Computed values

At the DFT (r2SCAN) level, La2FeCo2 (Immm, No. 71) shows a mean atoms-in-molecules (AIM) charge on La of 1.10 e, a mean atoms-in-molecules (AIM) charge on Fe of -0.34 e and a mean atoms-in-molecules (AIM) charge on Co of -0.94 e.